Computed values

Formula, System, Functional, Remark, Result
"NH2- and NH-covered beta-phase Si3N4(0001) (6.0 and 6.0 per nm², respectively)", "surface N atom (bonded to H and Si, and to Mo of the adsorbate; donating an H bond to N; level with the adsorbate-free surface's top heavy atom) beside the adsorbed product of the step N-H* + Mo(NtBu)2(NMe2)2 → N-Mo(NtBu)2(NMe2)* + HNMe2, coverage 0.67 × 10¹⁴ cm⁻²", r2SCAN on r2SCAN+rVV10 geometries, the product may have lower forms, "ground-state partial charge on N from Bader analysis -1.70 e; Bader charge on core-ionised N, counting the hole's positive charge -1.45 e"
α-cristobalite SiO2(101) with 4.9 single silanols per nm², "N atom (in a molecule with no bond to the surface; bonded to 2 H and C; accepting an H bond from O, donating an H bond to O) of intact adsorbed aniline, coverage 0.61 per nm²", r2SCAN on r2SCAN+rVV10 geometries, -, "ground-state partial charge on N from Bader analysis -1.27 e; Bader charge on core-ionised N, counting the hole's positive charge -1.25 e; gain in QTAIM electron population of the adsorbate due to the core hole (exaggerates the charge transfer) 0.09"
wurtzite AlN, "Mo substitutional on Al (Mo_Al), charge +3, atom: N with 1 Mo at 1.87 Å and 3 Al at 2.02 Å, 1.9 Å from the defect", DFT (r2SCAN), -, ground-state q_Bader(N) -1.84 e; Δq_Bader(N) relative to the pristine bulk 0.56 e
"InGaZnO4 (amorphous, bare surface)", "N atom (in C6H15InN; bonded to 3 C and In) of reacted (3-dimethylaminopropyl)dimethylindium (split into C6H15InN (on O) and CH3 (on In)), coverage 0.86 × 10¹⁴ cm⁻²", r2SCAN on r2SCAN+rVV10 geometries, "one small patch, and a learned potential made the glass; other products may be lower", "ground-state partial charge on N from Bader analysis -1.17 e; Bader charge on core-ionised N, counting the hole's positive charge -1.16 e; gain in QTAIM electron population of the adsorbate due to the core hole (exaggerates the charge transfer) 0.10"
clean MgO(100) surface, "N atom (in H9NSi3; bonded to 3 Si, and to Mg of the surface) of reacted trisilylamine (rearranged), coverage 0.71 × 10¹⁴ cm⁻²", r2SCAN on r2SCAN+rVV10 geometries, other products may be lower, "ground-state partial charge on N from Bader analysis -2.30 e; Bader charge on core-ionised N, counting the hole's positive charge -1.73 e; gain in QTAIM electron population of the adsorbate due to the core hole (exaggerates the charge transfer) 0.17"
hydroxylated m-HfO2(-111) slab with 2.3 singly coordinated and 2.3 bridge-bonded OH groups per nm² of surface, "N atom (in C6H18HfN3; bonded to 2 C and Hf, and to Hf of the surface; one of 2 alike) of the adsorbed product of the step O-H* + HfCp(NMe2)3 → O-Hf(NMe2)3* + CpH, coverage 0.76 × 10¹⁴ cm⁻²", r2SCAN on r2SCAN+rVV10 geometries, the product may have lower forms, "ground-state partial charge on N from Bader analysis -1.32 e; Bader charge on core-ionised N, counting the hole's positive charge -1.21 e; gain in QTAIM electron population of the adsorbate due to the core hole (exaggerates the charge transfer) 0.22; initial-state N 1s CLS range over like atoms (max − min) 0.17 eV"
2×1-reconstructed Si(100) slab with both atoms of every dimer singly Cl-terminated, "N atom (bonded to H and 2 C) of intact adsorbed imidazole, coverage 0.85 × 10¹⁴ cm⁻²", r2SCAN on r2SCAN+rVV10 geometries, "a bond of the surface opens; less sure, as electrons probably drifted into a level that the hole pulls down", "Bader charge on core-ionised N, counting the hole's positive charge -1.26 e; gain in QTAIM electron population of the adsorbate due to the core hole (exaggerates the charge transfer) 0.27"
clean α-Al2O3(0001) slab, "N atom (bonded to 2 C and Si) of intact adsorbed SiH(NMe2)3, coverage 0.73 × 10¹⁴ cm⁻²", r2SCAN on r2SCAN+rVV10 geometries, -, "ground-state partial charge on N from Bader analysis -1.59 e; Bader charge on core-ionised N, counting the hole's positive charge -1.34 e; gain in QTAIM electron population of the adsorbate due to the core hole (exaggerates the charge transfer) 0.10"